[r²SCAN+rVV10//rev-vdW-DF2] COH adsorbed on the Si-terminated (112) surface of tetragonal WSi₂ (remark: the same calculation in rev-vdW-DF2 missed its lab check): formation energy w.r.t. CH₄(g) + H₂O(g) + H₂(g) = 2.05 eV
[ωB97M-V//ωB97X-D3(BJ)] gaseous AlH2(CF3), name: dihydrido(trifluoromethyl)aluminium: F 2p contribution to the orbital from which the electron is removed in vertical ionisation = 35 %, C 2p contribution to the orbital from which the electron is removed in vertical ionisation = 19 %, H 1s contribution to the orbital from which the electron is removed in vertical ionisation = 16 %, Al 3p contribution to the orbital from which the electron is removed in vertical ionisation = 15 %, C 2s contribution to the orbital from which the electron is removed in vertical ionisation = 10 %, share of the vertical-ionization hole orbital not accounted for by the isolated atoms' occupied shells = 5 %
[GGA-PBEsol] the Σ51 (117)[1-10] symmetric tilt grain boundary in rock-salt HfN (remark: not checked against measurements; the cut leaves faces that lie above the crystal's plain ones; may depend on the cell's size): interfacial work of separation = 2.59 J/m²
[PBE0-D3(BJ)//ωB97X-D3(BJ)] the gas-phase ion-pair formation e⁻ + CF3CH=CHCF3 → CF3CHCCF3⁺ + H⁻ + e⁻, parent molecule: (E)-1,1,1,4,4,4-hexafluoro-2-butene (remark: not checked against measurements): thermodynamic energy threshold E_thr at 0 K = 13.94 eV
[CCSD(T)//ωB97X-D3(BJ)] dissociative electron capture by gaseous AlH(AsH₃) to give Al(AsH₃) + H⁻ (remark: not checked against measurements; the neutral has a lower form): thermodynamic energy threshold E_thr at 0 K = 2.31 eV
[r²SCAN] an O vacancy holding one H in amorphous In-Ga oxide (In:Ga = 3:1), charge -1, with H bonded to Ga at 1.58 Å, In at 1.94 Å, and 2.50 Å from the nearest O (remark: a learned potential made the glass; this method's wavenumbers just missed their lab check): highest harmonic vibrational frequency of H = 1906 cm-1, Bader charge of H = -0.42 e
[GGA-PBEsol] anatase TiO₂:Ge (3 Ge_Ti per 8 f.u.), one special quasirandom structure, stress-free, space group P2, axes of the ideal anatase cell ordered a ≤ b (remark: not checked against measurements; includes local shifts around the defects): mean polar displacement Δ_Ti along a = 0.003 angstrom, mean polar off-centring of titanium along the b axis = 0.003 angstrom, mean Ti polar displacement ⟨u_c⟩ = 0.000 angstrom, ionic polarization P_ion (nominal charges) = 0.1 μC/cm²
[r²SCAN+rVV10] Si(100)-(2×1) surface made up of H–Si–Si–OH dimers with all OH groups on one side of the row, band of the Si-H stretch of SiH bonded to three Si (one mode per cell) at the reacting site before the step O-H* + HfCl4 → O-HfCl3* + HCl, 1.2 nm² surface cell (remark: not checked against measurements; this method's intensities are noisy on Si and Ge, and weak ones by twofold or more): absolute IR intensity A per cell (E-field perpendicular to the surface) = 20 km/mol
[r²SCAN+rVV10] adsorbed W monomer on clean W₂N(001) in the tetragonal β-Mo₂N-type phase, unreacted with the surface (remark: this method missed its lab check; rests on an intact structure that is metastable against reacting with the surface; the slab's magnetism may be an artefact; the surface is metastable, as it has a lower form): adatom binding energy E_b, free-atom reference (positive = bound) = 5.80 eV
[r²SCAN] HfCo₂Si₂ [I4/mmm] (remark: not checked against measurements): percentage Hf s character of the projected density of states at the Fermi level = 1 %, percentage Hf d character of the projected density of states at the Fermi level = 30 %, percentage Co s character of the projected density of states at the Fermi level = 1 %, Co p-state weight in the summed PDOS at E_F = 2 %, percentage Co d character of the projected density of states at the Fermi level = 51 %, percentage Si s character of the projected density of states at the Fermi level = 1 %
[r²SCAN+rVV10] hydroxylated α-Al2O3(0001), with 15.3 bridging OH per nm², band of the O-H stretch of hydrogen-bonded OH bonded to two Al (the 2nd highest in wavenumber of 3 such; one mode per cell) at the reacting site after the step O-H* + SiMe3Cl → O-SiMe3* + HCl, 1.4 nm² cell (remark: the product may have lower forms): mean internuclear distance r of the bonds taking part in the stretch = 0.961 angstrom, Cartesian harmonic force constant k coupling the two atoms along their bond = 48.4 eV/Å², H-bond contact distance between H and O = 2.00 angstrom
[LC-ωPBE-D3(BJ)/SMD//B3LYP-D4] aqueous oxidation of the Si-Si bond of SiF-Si across the dimer of a nine-atom cage cut from Si(100) and capped with H (a cluster model of silicon) by HO2⁻, multistep oxidation in 1 M etchant with 3 extra explicit solvent waters (remark: this method missed its lab check; the change with temperature is unreliable): common logarithm of the transition-state theory (TST) rate per bond per second in 1 molar etchant at 80 °C = 2.5
[LAK on r²SCAN geometries] a-InGaZnO₄ obtained at a quenching rate of 3 K ps⁻¹, Ga atom (with a share of the trapped electrons; neighbours O at 1.84, 1.93 and 2.00 Å; nearest metal Zn at 2.55 Å; 1.54 Å from the defect) at an O vacancy (charge 0; the missing O was bonded to 2 Ga and 2 Zn; nearest metals Ga at 1.5 Å, Zn at 1.8 Å, Zn at 1.9 Å, Ga at 2.4 Å and Zn at 3.5 Å) (remark: such values missed their lab check; a learned potential made the glass): ⁷¹Ga quadrupole coupling C_Q (eQV_zz/h) = -18.8 MHz, EFG asymmetry parameter η = 0.79
[PBEsol ΔSCF on HSE06 geometries] amorphous Al2O3 on amorphous InGaZn4O7, O atom (bonded to 2 Al at 1.73 to 1.78 Å and 1 Zn at 1.91 Å; 2.9 Å from the defect's centre; 0.8 Å into the amorphous Al2O3 from the interface) at an O vacancy with added 2 H (charge +2; 0.1 Å into the amorphous Al2O3 from the interface) in a stack (remark: atoms' shifts narrowly missed their lab check; one small model of the interface; includes a wider rearrangement of the stack; atoms move off their sites): E_B(O 1s, with defect) − E_B(O 1s, same atom without defect) = 0.71 eV, initial-state O 1s binding energy shift relative to the same atom in the defect-free structure = 0.84 eV, final-state relaxation contribution to the O 1s BE shift vs. the same atom with no defect = -0.13 eV
[r²SCAN] near-interface Si dangling bond (back bonds: 2 Si, 1 O) in a HfO₂/SiO₂/Si(001) stack, 0.6 Å into the Si from interface 1, the upper (001) face of Si against SiO2, total charge +1, reaction: Si-H + H on an anion → bare Si + H2 (remark: one path at one site in one model; only H's modes are counted; the same calculation in HSE06 missed its lab check): ZPE(TS) − ZPE(initial state), H isotope = -0.108 eV, ZPE correction to E_a,fwd with D in place of H = -0.077 eV, ΔZPE of the reverse barrier with hydrogen = 0.056 eV, zero-point correction to the reverse barrier with deuterium = 0.039 eV, zero-point energy of the products minus that of the reactants, with hydrogen = -0.164 eV, ZPE correction to ΔE_rxn with D in place of H = -0.116 eV
[optB88-vdW//r²SCAN+rVV10] clean TiN(100), pyridine adsorbed, surface cell area 1.16 nm² (remark: not checked against measurements): energy change on adsorption of the intact molecule (negative if bound) = -1.07 eV
[optB88-vdW//rev-vdW-DF2] RuF₅ on Al-terminated RuAl(100) (remark: the same calculation in rev-vdW-DF2 missed its lab check): ΔE_ads (negative for stable adsorption) = -9.20 eV, energy of formation from Ru(s), HF(g) and H₂(g) = -5.19 eV
[r²SCAN + T-matrix and Boltzmann transport] rutile SnO₂, Li_Sn, q = -3, defect density 1×10²⁰ cm⁻³, without phonon-carrier scattering, orientational average (remark: this method missed its lab check on dopants that give free carriers): κ_L (300 K, defect mass perturbation only) = 39.7 W m-1 K-1
[binary-encounter-Bethe (BEB) theory on Hartree-Fock orbitals with an ωB97M-V threshold] gaseous SbI2, name: antimony diiodide (remark: not checked against measurements): peak electron-impact total ionization cross section (TICS) = 15.3 Å², incident electron energy at maximum ionization cross section = 52 eV
[r²SCAN] Ag [Fm3̄m], free-standing 1.06 nm diameter [100] nanowire, 21 atoms per unit cell, T = 300 K, transport along the wire axis, projected onto atomic spheres: fraction of the ballistic conductance carried by undercoordinated atoms = 77.0 %
[HSE] quartz (SiO₂) [P3₂21], S_O, total magnetic moment 1 μB for q = +1 and 0 μB for q = 0 (remark: such energies were too low in their lab check): vertical luminescence energy for conduction-band electron capture, initial defect charge +1 = 5.15 eV, vertical optical ionization energy, electron to the conduction band, initial charge state 0 = 7.29 eV, vertical photoluminescence energy for hole capture at charge 0 = 0.53 eV, vertical photoionization energy for hole emission from charge state +1 = 2.67 eV
[HSE06 on r²SCAN+rVV10 geometries] antipolar o-HfO₂ (100) film (Pbca, freestanding, 6 cation layers thick), indices based on a 10.0 × 5.2 × 5.0 Å unit cell, -1.5% in-plane biaxial strain, no adsorbates (remark: this method missed its lab check; the k-mesh can miss a band edge): ionisation energy from the bulk band edge (face with the higher vacuum level) = 8.95 eV, ionisation energy from the bulk band edge (face with the lower vacuum level) = 8.60 eV
[PBEsol on r²SCAN+rVV10 geometries] O in place of N at the 180° domain wall on (10-10) in wurtzite AlN, the zigzag inversion boundary IDB*, charge +1, one defect per 185 Å² of wall, wall moving held flat (remark: not checked against measurements; uncorrected for its images' field, which can attract the wall): barrier to the wall stepping through the defect in the more favourable direction = 5.143 eV, barrier to the wall stepping through the defect in the less favourable direction = 5.342 eV, E_a for domain-wall motion past the defect (overall, easy direction) = 5.725 eV, overall barrier to wall passage through the defect, higher-barrier direction = 5.725 eV
[HSE] hexagonal GaN, Cr_Ga, lowest-energy structure taken separately for each charge (remark: not checked against measurements): relaxation volume of the defect with charge 0 = 1.2 Å^3, rate of change of formation energy with (001) in-plane biaxial tensile strain at charge 0 = -61 meV/%, strain derivative of the defect formation energy for uniaxial stress along [100] (tensile strain positive), charge state 0, minimum over defect orientations = -53 meV/%, strain derivative of the defect formation energy for uniaxial stress along [100] (tensile strain positive), charge state 0, maximum over defect orientations = -4 meV/%